{"compound": "amorphous InGaZnO4 (cooled at 3 K/ps)", "system": "O atom (bonded to 2 In, 1 Ga and 1 Zn at 2.04 to 2.19 Å), defect-free, quenched sample 5", "method": "r2SCAN", "remark": "such values missed their lab check; a learned potential made the glass; the sign means little, as η is near 1", "quadrupole coupling C_Q of ¹⁷O [MHz]": -2.66, "field-gradient asymmetry η": 0.98}